Simulation summary

KTlRuF6 [I-4m2, #119]
functional: r2SCAN shifted to the HSE06 gap
calculated absorption onset relative to the band gap: 0.02 eV
direct absorption onset at α = 10 μm⁻¹: 6.48 eV
direct optical absorption coefficient α at λ = 589 nm: 0.00 per μm
ideal solar cell efficiency for a 0.5 μm thick absorber with direct absorption only: 1.7 %

Ca2PdCl8 [C2/m, #12]
functional: r2SCAN+rVV10 shifted to the HSE06 gap
calculated absorption onset relative to the band gap: 0.18 eV
direct absorption onset at α = 10 μm⁻¹: 2.44 eV
direct optical absorption coefficient α at λ = 589 nm: 0.00 per μm
ideal solar cell efficiency for a 0.5 μm thick absorber with direct absorption only: 16.3 %

Ta2MoO6 [P-31m, #162]
functional: r2SCAN+U shifted to the HSE06 gap
calculated absorption onset relative to the band gap: 0.38 eV
direct absorption onset at α = 10 μm⁻¹: 1.48 eV
direct optical absorption coefficient α at λ = 589 nm: 9.2 per μm
ideal solar cell efficiency for a 0.5 μm thick absorber with direct absorption only: 19.8 %

CsKRuO4 [P2_1/m, #11]
functional: r2SCAN shifted to the HSE06 gap
calculated absorption onset relative to the band gap: 0.05 eV
direct absorption onset at α = 10 μm⁻¹: 2.85 eV
direct optical absorption coefficient α at λ = 589 nm: 0.00 per μm
ideal solar cell efficiency for a 0.5 μm thick absorber with direct absorption only: 4.9 %

GaRuO4 [P2_1/c, #14]
functional: r2SCAN shifted to the HSE06 gap
calculated absorption onset relative to the band gap: 0.14 eV
direct absorption onset at α = 10 μm⁻¹: 2.09 eV
direct optical absorption coefficient α at λ = 589 nm: 12 per μm
ideal solar cell efficiency for a 0.5 μm thick absorber with direct absorption only: 24.1 %

Y6FeBr10 [P-1, #2]
functional: r2SCAN+rVV10 shifted to the HSE06 gap
calculated absorption onset relative to the band gap: 0.13 eV
direct absorption onset at α = 10 μm⁻¹: 2.45 eV
direct optical absorption coefficient α at λ = 589 nm: 6.9 per μm
ideal solar cell efficiency for a 0.5 μm thick absorber with direct absorption only: 13.5 %

Sr3SiAs4 [Pnma]
functional: r2SCAN+rVV10 shifted to the HSE06 gap
calculated absorption onset relative to the band gap: 0.07 eV
direct absorption onset at α = 10 μm⁻¹: 1.98 eV
direct optical absorption coefficient α at λ = 589 nm: 24 per μm
ideal solar cell efficiency for a 0.5 μm thick absorber with direct absorption only: 26.8 %

Ra2NpS6 [P4_2/nmc, #137]
functional: r2SCAN+rVV10 shifted to the HSE06 gap
calculated absorption onset relative to the band gap: 0.15 eV
direct absorption onset at α = 10 μm⁻¹: 2.30 eV
direct optical absorption coefficient α at λ = 589 nm: 0.00 per μm
ideal solar cell efficiency for a 0.5 μm thick absorber with direct absorption only: 16.7 %

K2PbUTe4 [P2/m]
functional: r2SCAN+rVV10 shifted to the HSE06 gap
calculated absorption onset relative to the band gap: 0.42 eV
direct absorption onset at α = 10 μm⁻¹: 2.32 eV
direct optical absorption coefficient α at λ = 589 nm: 1.1 per μm
ideal solar cell efficiency for a 0.5 μm thick absorber with direct absorption only: 18.0 %

Tl2AlPu3O12 [C2/m, #12]
functional: r2SCAN shifted to the HSE06 gap
calculated absorption onset relative to the band gap: 0.10 eV
direct absorption onset at α = 10 μm⁻¹: 2.54 eV
direct optical absorption coefficient α at λ = 589 nm: 0.00 per μm
ideal solar cell efficiency for a 0.5 μm thick absorber with direct absorption only: 12.3 %

Ba3FeNb2O9 [C2/m, #12]
functional: r2SCAN+U shifted to the HSE06 gap
calculated absorption onset relative to the band gap: 0.42 eV
direct absorption onset at α = 10 μm⁻¹: 4.46 eV
direct optical absorption coefficient α at λ = 589 nm: 0.0066 per μm
ideal solar cell efficiency for a 0.5 μm thick absorber with direct absorption only: 12.7 %

MgSnP2 [I-42d, #122]
functional: r2SCAN shifted to the HSE06 gap
calculated absorption onset relative to the band gap: 0.10 eV
direct absorption onset at α = 10 μm⁻¹: 2.80 eV
direct optical absorption coefficient α at λ = 589 nm: 0.18 per μm
ideal solar cell efficiency for a 0.5 μm thick absorber with direct absorption only: 18.1 %

SrCaPI [R3m, #160]
functional: r2SCAN+rVV10 shifted to the HSE06 gap
calculated absorption onset relative to the band gap: 0.24 eV
direct absorption onset at α = 10 μm⁻¹: 2.90 eV
direct optical absorption coefficient α at λ = 589 nm: 0.00 per μm
ideal solar cell efficiency for a 0.5 μm thick absorber with direct absorption only: 10.3 %

RbMoCl6 [Cm, #8]
functional: r2SCAN+U+rVV10 shifted to the HSE06 gap
calculated absorption onset relative to the band gap: 0.46 eV
direct absorption onset at α = 10 μm⁻¹: 2.16 eV
direct optical absorption coefficient α at λ = 589 nm: 5.8 per μm
ideal solar cell efficiency for a 0.5 μm thick absorber with direct absorption only: 21.5 %

Na2Sr3PaS6 [C2/m, #12]
functional: r2SCAN+rVV10 shifted to the HSE06 gap
calculated absorption onset relative to the band gap: 0.20 eV
direct absorption onset at α = 10 μm⁻¹: 4.74 eV
direct optical absorption coefficient α at λ = 589 nm: 0.00 per μm
ideal solar cell efficiency for a 0.5 μm thick absorber with direct absorption only: 10.3 %

Ag2GaBSe4 [I-4, #82]
functional: r2SCAN shifted to the HSE06 gap
calculated absorption onset relative to the band gap: 0.16 eV
direct absorption onset at α = 10 μm⁻¹: 3.02 eV
direct optical absorption coefficient α at λ = 589 nm: 1.0 per μm
ideal solar cell efficiency for a 0.5 μm thick absorber with direct absorption only: 19.6 %

HgGe2I4 [R-3m, #166]
functional: r2SCAN+rVV10 shifted to the HSE06 gap
calculated absorption onset relative to the band gap: 0.20 eV
direct absorption onset at α = 10 μm⁻¹: 2.92 eV
direct optical absorption coefficient α at λ = 589 nm: 0.00 per μm
ideal solar cell efficiency for a 0.5 μm thick absorber with direct absorption only: 10.6 %

FrCu2Cl6 [C2/m]
functional: r2SCAN+rVV10 shifted to the HSE06 gap
calculated absorption onset relative to the band gap: 0.04 eV
direct absorption onset at α = 10 μm⁻¹: 0.70 eV
ideal solar cell efficiency for a 0.5 μm thick absorber with direct absorption only: 18.4 %

Ba2Ag2TeSF2 [P4mm, #99]
functional: r2SCAN shifted to the HSE06 gap
calculated absorption onset relative to the band gap: 0.06 eV
direct absorption onset at α = 10 μm⁻¹: 3.31 eV
direct optical absorption coefficient α at λ = 589 nm: 0.00 per μm
ideal solar cell efficiency for a 0.5 μm thick absorber with direct absorption only: 15.2 %

Tl3Fe2PaO6 [P-3m1, #164]
functional: r2SCAN+U shifted to the HSE06 gap
calculated absorption onset relative to the band gap: 0.15 eV
direct absorption onset at α = 10 μm⁻¹: 2.58 eV
direct optical absorption coefficient α at λ = 589 nm: 0.00 per μm
ideal solar cell efficiency for a 0.5 μm thick absorber with direct absorption only: 12.0 %

KAgNpTe3 [Cmcm, #63]
functional: r2SCAN+rVV10 shifted to the HSE06 gap
calculated absorption onset relative to the band gap: 0.28 eV
direct absorption onset at α = 10 μm⁻¹: 1.73 eV
direct optical absorption coefficient α at λ = 589 nm: 17 per μm
ideal solar cell efficiency for a 0.5 μm thick absorber with direct absorption only: 25.1 %

C28H30O2S2 [P-1, #2]
functional: r2SCAN+rVV10 shifted to the HSE06 gap
calculated absorption onset relative to the band gap: 0.14 eV
direct absorption onset at α = 10 μm⁻¹: 3.30 eV
direct optical absorption coefficient α at λ = 589 nm: 2.4 per μm
ideal solar cell efficiency for a 0.5 μm thick absorber with direct absorption only: 18.2 %

Ba3Bi2TeO9 [P-3c1, #165]
functional: r2SCAN shifted to the HSE06 gap + spin-orbit coupling
calculated absorption onset relative to the band gap: 0.34 eV
direct absorption onset at α = 10 μm⁻¹: 2.96 eV
direct optical absorption coefficient α at λ = 589 nm: 0.00 per μm
ideal solar cell efficiency for a 0.5 μm thick absorber with direct absorption only: 9.4 %

Dy3NS3 [Pnma]
functional: r2SCAN shifted to the HSE06 gap
remark: 4f levels left out
calculated absorption onset relative to the band gap: 0.53 eV
direct absorption onset at α = 10 μm⁻¹: 3.48 eV
direct optical absorption coefficient α at λ = 589 nm: 0.00 per μm
ideal solar cell efficiency for a 0.5 μm thick absorber with direct absorption only: 6.8 %

Mn2FeGaO6 [P1, #1]
functional: r2SCAN+U shifted to the HSE06 gap
calculated absorption onset relative to the band gap: 0.04 eV
direct absorption onset at α = 10 μm⁻¹: 2.55 eV
direct optical absorption coefficient α at λ = 589 nm: 4.0 per μm
ideal solar cell efficiency for a 0.5 μm thick absorber with direct absorption only: 25.5 %

Y6RuCl10 [P-1, #2]
functional: r2SCAN+rVV10 shifted to the HSE06 gap
calculated absorption onset relative to the band gap: 0.09 eV
direct absorption onset at α = 10 μm⁻¹: 1.09 eV
direct optical absorption coefficient α at λ = 589 nm: 10 per μm
ideal solar cell efficiency for a 0.5 μm thick absorber with direct absorption only: 20.1 %

BaVO3 [Cm, #8]
functional: r2SCAN+U shifted to the HSE06 gap
calculated absorption onset relative to the band gap: 0.29 eV
direct absorption onset at α = 10 μm⁻¹: 1.36 eV
direct optical absorption coefficient α at λ = 589 nm: 28 per μm
ideal solar cell efficiency for a 0.5 μm thick absorber with direct absorption only: 24.2 %

Bi3CoO6 [Cmc2_1, #36]
functional: r2SCAN+U shifted to the HSE06 gap
calculated absorption onset relative to the band gap: 0.17 eV
direct absorption onset at α = 10 μm⁻¹: 2.99 eV
direct optical absorption coefficient α at λ = 589 nm: 0.00 per μm
ideal solar cell efficiency for a 0.5 μm thick absorber with direct absorption only: 8.8 %

CsZnO [Immm]
functional: r2SCAN+rVV10 shifted to the HSE06 gap
calculated absorption onset relative to the band gap: 0.01 eV
direct absorption onset at α = 10 μm⁻¹: 3.73 eV
direct optical absorption coefficient α at λ = 589 nm: 4.7 per μm
ideal solar cell efficiency for a 0.5 μm thick absorber with direct absorption only: 25.1 %

Fe17InO24 [Imm2, #44]
functional: r2SCAN+U shifted to the HSE06 gap
calculated absorption onset relative to the band gap: 0.45 eV
direct absorption onset at α = 10 μm⁻¹: 1.55 eV
direct optical absorption coefficient α at λ = 589 nm: 1.9 per μm
ideal solar cell efficiency for a 0.5 μm thick absorber with direct absorption only: 20.3 %

LiIn2VCl5 [Cmc2_1, #36]
functional: r2SCAN+U+rVV10 shifted to the HSE06 gap
calculated absorption onset relative to the band gap: 0.05 eV
direct absorption onset at α = 10 μm⁻¹: 4.08 eV
direct optical absorption coefficient α at λ = 589 nm: 0.00 per μm
ideal solar cell efficiency for a 0.5 μm thick absorber with direct absorption only: 15.0 %

Mg2MnPuO6 [R3]
functional: r2SCAN+U shifted to the HSE06 gap
calculated absorption onset relative to the band gap: 0.08 eV
direct absorption onset at α = 10 μm⁻¹: 2.65 eV
direct optical absorption coefficient α at λ = 589 nm: 0.00 per μm
ideal solar cell efficiency for a 0.5 μm thick absorber with direct absorption only: 10.0 %